Simulation summary

1. gaseous Al(OH2), name: aquaaluminium: ωB97M-V//ωB97X-D3(BJ) (remark: not checked against measurements; a structure keeps a stray imaginary mode; the neutral has a lower form) vertical ionization energy 4.82 eV, ionization energy (adiabatic) 4.82 eV, adiabatic electron affinity including structural rearrangement of the anion 2.80 eV
2. gaseous NiCl(NH2), name: amidochloronickel: r2SCAN-D4//ωB97X-D3(BJ) (remark: not checked against measurements) vertical ionization energy 9.50 eV, EA_vert 1.83 eV, adiabatic electron affinity 1.84 eV, vertical detachment energy (VDE) of the anion 1.89 eV
3. gaseous WCl5(OiPr), name: pentachloro(isopropoxo)tungsten: ωB97M-V//ωB97X-D3(BJ) (remark: not checked against measurements) vertical ionization energy 10.60 eV
4. gaseous TaCl3(NEtMe), name: trichloro(ethylmethylamido)tantalum: PBE0-D3(BJ)//ωB97X-D3(BJ) (remark: not checked against measurements) vertical ionization energy 6.85 eV, ionization energy (adiabatic) 6.33 eV, EA_vert 0.59 eV
5. gaseous W(NO), name: nitrosyltungsten: ωB97M-V//ωB97X-D3(BJ) (remark: not checked against measurements; a ground state's spin is unsure; spin-contaminated) vertical ionization energy 7.96 eV, ionization energy (adiabatic) 7.88 eV, EA_vert 1.72 eV, adiabatic electron affinity 1.79 eV, vertical detachment energy (VDE) of the anion 1.83 eV
6. gaseous AlCl2(hfac), name: dichloro(hexafluoroacetylacetonato)aluminium: ωB97M-V//ωB97X-D3(BJ) (remark: not checked against measurements) vertical ionization energy 10.94 eV, ionization energy (adiabatic) 10.40 eV, EA_vert 2.30 eV, adiabatic electron affinity 2.90 eV, vertical detachment energy (VDE) of the anion 3.40 eV
7. gaseous O2, name: oxygen: r2SCAN-D4//ωB97X-D3(BJ) (remark: not checked against measurements) vertical ionization energy 12.79 eV, vertical detachment energy (VDE) of the anion 0.60 eV
8. gaseous Fe(CO)3, name: tricarbonyliron: ωB97M-V//ωB97X-D3(BJ) (remark: not checked against measurements) vertical ionization energy 7.28 eV
9. gaseous V(NH2)4, name: tetraamidovanadium: r2SCAN-D4//ωB97X-D3(BJ) (remark: not checked against measurements) vertical ionization energy 7.17 eV, ionization energy (adiabatic) 6.52 eV, adiabatic electron affinity 0.20 eV, vertical detachment energy (VDE) of the anion 0.75 eV
10. gaseous benzotriazole: r2SCAN-D4//ωB97X-D3(BJ) (remark: this method's mean absolute error is over its lab check's limit) vertical ionization energy 8.85 eV
11. gaseous LuI, name: lutetium monoiodide: PBE0-D3(BJ)//ωB97X-D3(BJ) (remark: not checked against measurements) vertical ionization energy 6.81 eV, ionization energy (adiabatic) 6.82 eV
12. gaseous tBuNH2, name: tert-butylamine: ωB97M-V//ωB97X-D3(BJ) vertical ionization energy 9.29 eV, ionization energy (adiabatic) 8.53 eV
13. gaseous GaH2Cl, name: chlorodihydridogallium: CCSD(T)//ωB97X-D3(BJ) vertical ionization energy 11.10 eV
14. gaseous NFBr, name: bromofluoronitrogen: r2SCAN-D4//ωB97X-D3(BJ) (remark: not checked against measurements) vertical ionization energy 10.57 eV, ionization energy (adiabatic) 10.44 eV, EA_vert 1.03 eV, electron affinity (adiabatic, anion in loosely held pieces) 1.90 eV, VDE of the anion (dissociated into weakly bound fragments) 3.35 eV
15. gaseous TaO2F, name: fluorodioxotantalum: ωB97M-V//ωB97X-D3(BJ) (remark: not checked against measurements) vertical ionization energy 10.88 eV, ionization energy (adiabatic) 10.55 eV, EA_vert 2.58 eV, adiabatic electron affinity 2.69 eV, vertical detachment energy (VDE) of the anion 2.89 eV
16. gaseous MoO2Br, name: bromodioxomolybdenum: ωB97M-V//ωB97X-D3(BJ) (remark: not checked against measurements) vertical ionization energy 9.60 eV, ionization energy (adiabatic) 9.31 eV
17. gaseous AlH(NH2), name: amidohydridoaluminium: CCSD(T)//ωB97X-D3(BJ) (remark: not checked against measurements) vertical ionization energy 7.72 eV, ionization energy (adiabatic) 6.86 eV, EA_vert 0.68 eV, adiabatic electron affinity 1.00 eV, vertical detachment energy (VDE) of the anion 1.26 eV
18. gaseous MoO2FCl, name: chlorofluorodioxomolybdenum: ωB97M-V//ωB97X-D3(BJ) (remark: not checked against measurements) vertical ionization energy 12.25 eV, ionization energy (adiabatic) 11.87 eV, EA_vert 1.68 eV, adiabatic electron affinity 2.50 eV, vertical detachment energy (VDE) of the anion 3.14 eV
19. gaseous ReO(NH2), name: amidooxorhenium: PBE0-D3(BJ)//ωB97X-D3(BJ) (remark: not checked against measurements) vertical ionization energy 7.88 eV, ionization energy (adiabatic) 7.85 eV, EA_vert 1.13 eV
20. gaseous RuCp, name: (cyclopentadienyl)ruthenium: B2GP-PLYP-D3(BJ)//ωB97X-D3(BJ) vertical ionization energy 5.61 eV
21. gaseous AlFCl, name: chlorofluoroaluminium: B2GP-PLYP-D3(BJ)//ωB97X-D3(BJ) (remark: not checked against measurements) vertical ionization energy 9.15 eV, EA_vert 1.68 eV, adiabatic electron affinity 2.09 eV, vertical detachment energy (VDE) of the anion 2.55 eV
22. gaseous GaHI2, name: hydridodiiodogallium: CCSD(T)//ωB97X-D3(BJ) vertical ionization energy 9.53 eV
23. gaseous AlS, name: aluminium monosulfide: ωB97M-V//ωB97X-D3(BJ) (remark: not checked against measurements) vertical ionization energy 9.20 eV, ionization energy (adiabatic) 8.99 eV, EA_vert 2.62 eV, adiabatic electron affinity 2.67 eV, vertical detachment energy (VDE) of the anion 2.69 eV
24. gaseous AlH2(NiPr2), name: (diisopropylamido)dihydridoaluminium: PBE0-D3(BJ)//ωB97X-D3(BJ) vertical ionization energy 7.96 eV